At the GFN1-xTB (tight binding) level, a Va_C^× center in CGe5Si2 (#156) (32-atom cell) shows an electronic density of states near the Fermi level (within about 0.4 eV) of 0.247 states/eV per atom. At the r²SCAN level, I substituting for Te (6-fold site) in a sheet of InAlSTe2 (25% I) shows an electronic density of states near the Fermi level (within about 0.4 eV) of 0.247 states/eV per atom. At the GGA-PBE level, a neutral Pt vacancy in PtPdSi2 (Pmc21) (under -2% of biaxial strain in the (001) plane (on the ordered crystal's own axes), 32-atom cell) shows an electronic density of states near the Fermi level (within about 0.4 eV) of 0.248 states/eV per atom. At the GGA-PBEsol level, a Mn_W center (site 2 of 2) in C5Mo2NbW2 (#156) (1 in 8) shows an electronic density of states near the Fermi level (within about 0.4 eV) of 0.297 states/eV per atom. At the GGA-PBE level, a Ga_Si center (site 2 of 3) in C2SiW (#156) (1 in 12) shows an electronic density of states near the Fermi level (within about 0.4 eV) of 0.350 states/eV per atom. According to r²SCAN, a Va_C^× center in CHfNZr (#160) (28-atom cell) has an electronic density of states near the Fermi level (within about 0.4 eV) of 0.254 states/eV per atom. At the r²SCAN+rVV10 level, GePbSn2 (#156) shows an electronic density of states near the Fermi level (within about 0.4 eV) of 0.158 states/eV per atom. At the GGA-PBEsol level, an O_N center in CNNbTa (#156) (11.1% O) shows an electronic density of states near the Fermi level (within about 0.4 eV) of 0.469 states/eV per atom.